HSE06 ΔSCF on r²SCAN+rVV10 geometries run on amorphous HfO₂ surface at a coverage of 6.7 F atoms per nm², surface Hf atom (bonded to 4 O and 2 F, and to O of the adsorbate; 3.4 Å below the adsorbate-free surface's top heavy atom) beside reacted MoO2Cl2 (split into ClMoO2 (on Hf and O) and Cl (on Hf)), coverage 0.84 per nm² (remark: its lab check passed, but had no case like this; one small patch, and a learned potential made the glass; the surface is metastable, as it has a lower form; its calibration, in a metal, may not carry over; other products may be lower; less sure for a transition metal in a compound) finished: core-level Hf 4f7/2 binding energy (from the vacuum level of the adsorbate-free surface, calibrated to one measured line) = 22.75 eV